PET-OMat-S (machine-learned potential) predicts that SnGe3S2TeSe in Cm has a bulk modulus of 32 GPa.